Computed values

* bare Mo(110) surface, ordered monolayer of the phosphonic acid C11H23O3P (R-PO(OH)2 → RPO3H* + ½ H2, R = undec-10-enyl), 3.58 molecules per square nanometre, with 1 in the computational cell: optB88-vdW on rev-vdW-DF2 geometries (remark: not checked against measurements) reaction energy per molecule (from the uncoated surface and the gas, negative if favourable) -3.94 eV
* single Cu adatom on F-terminated Si(111) (one F per surface Si atom): r²SCAN+rVV10 (remark: may depend on the cell and k-mesh; an idealized termination) distance to the nearest F atom (at the easiest hop's saddle) 2.17 Å, height above the clean surface's outermost atom (at the easiest hop's saddle) -0.12 Å, magnitude of its Hirshfeld spin moment (at the easiest hop's saddle) 0.00 μB
* amorphous multicomponent oxide with In, Ga and Zn cations in a mole ratio of 1:1:2, Zn atom (bonded to 4 O; 2.47 Å from the defect) at an O vacancy holding two H (charge +2; as one H on metal and a hydroxyl; the missing O was bonded to 1 In and 3 Zn; nearest metals Zn at 2.0 Å, Zn at 2.0 Å, In at 2.1 Å, Zn at 2.4 Å and Zn at 3.6 Å): LAK on r²SCAN geometries (remark: such values missed their lab check; a learned potential made the glass) quadrupole coupling C_Q of ⁶⁷Zn -11.0 MHz
* TiSi2O6 with an amorphous structure, reaction Ti-O + H2O → Ti-OH + H-O of one molecule with one Ti-O bond, attack at Ti with 4 O nearest neighbors, breaking a typical 1.81 Å bond to O, which has 1 Si and 1 Ti as neighbors and a bond angle of 155°: r²SCAN on r²SCAN+rVV10 geometries (remark: barely checked against measurements; a learned potential made the glass; probably about 0.2 eV too low, to judge by coupled cluster on molecules; the search is unsure in glasses with a metal; the attacked bond doesn't fully break) transition-state energy (relative to the free gas and the empty glass) 0.45 eV
* elementary step O2* → 2O* on Rh(111) with an O precoverage of 9.9 × 10¹⁴ atoms/cm², simulation cell of 1.01 nm² in the surface plane: harmonic transition-state theory on rev-vdW-DF2 (remark: this method missed its lab check on clean surfaces' barriers; the layer rearranges into a higher form than its reference, and a lower one may exist; the search may have missed a lower arrangement of the layer; any barrier to entering the layer is left out) log10 of the reaction probability per collision from the gas (300 °C, if the layer doesn't block it) -5.7
* a-InGaZnO4 surface, OH coverage 6.9 nm⁻², reaction O-Zr(NMe2)3* + H2O → O-Zr(NMe2)2(OH)* + HNMe2 (co-reactant's ligand exchange; following O-H* + Zr(NMe2)4 → O-Zr(NMe2)3* + HNMe2; the grafted Zr is bonded to one O and one OH of the surface), 1.16 nm² slab cell: RPBE//r²SCAN+rVV10 (remark: not checked against measurements; one patch of a glass that a learned potential made) adsorption energy before reaction (negative if bound) -0.67 eV, reaction energy (from the separated reactants to the separated products) -1.48 eV, reaction energy (from the separated reactants to the adsorbed products, before desorption) -0.77 eV, desorption energy of the gaseous product -0.71 eV
* gas-phase dissociative electron attachment e⁻ + CoCp(CNMe) → CoCp + CNMe⁻ (as loosely held pieces), CNMe: methyl isocyanide: B2GP-PLYP-D3(BJ)//ωB97X-D3(BJ) (remark: not checked against measurements) thermochemical threshold energy at 0 K 2.40 eV
* gas-phase reaction Zr(NMe2)3(OtBu) → Zr(NMe2)3(OH) + Me2C=CH2: PBE0-D3(BJ) (remark: not checked against measurements) activation enthalpy at 298 K (one step) 249.2 kJ/mol, activation entropy at 298 K and 1 bar (one step) 5 J/(mol K)